Q: What does r2SCAN give for a Mo-on-Ta substitution in M'-YTaO₄ (space group P2/c) (1-in-4 replacement)?
A: The a-axis length is 5.111 Å, the b is 5.447 Å, the lattice parameter c is 5.300 Å, the average distance from the impurity site to the 6 nearest atoms is 2.014 Å and the change in cell volume per atom is -0.387 %.

Q: What does r2SCAN+rVV10 give for tetragonal ordered PdGe₀.₅Si₀.₅(110) surface (space group P4mm) (19.3 Å thick layer)?
A: The electronic density of states near the Fermi level (within about 0.2 eV) is 0.230 states/eV per atom.

Q: What does r2SCAN+rVV10 give for tetragonal Mg₂CdN₂(110) surface (space group I4/mmm) (6.6 Å thick layer)?
A: The CBM depth below vacuum is 3.57 eV.

Task: estimate the r2SCAN+rVV10 result for tetragonal VWPd₄(101) surface (space group P4/mmm) (10.6 Å thick layer) (remark: doubtful: the run may have ended in a false, metastable or unconverged electronic or spin state).
Answer: spin polarization ratio near the Fermi energy 19.89 % and largest local spin magnetic moment μ_spin 1.887 μB

Q: What does rev-vdW-DF2 give for cubic Nb₆RuAu (space group Pm3̄)?
A: The electronic density of states near the Fermi level (within about 0.4 eV) is 0.847 states/eV per atom.

Task: estimate the HSE06 result for monoclinic NaHgSe(010) surface (space group C2/m) (10.7 Å thick layer).
Answer: calculated Eg 2.55 eV

Task: estimate the PBEsol result for MnFe2PtNi2 (space group Pmmm).
Answer: electronic density of states near the Fermi level (within about 0.4 eV) 0.950 states/eV per atom and largest local spin magnetic moment μ_spin 2.928 μB

Q: What does r2SCAN give for monoclinic ZnN₆ (space group C2)?
A: The calculated Eg is 3.87 eV.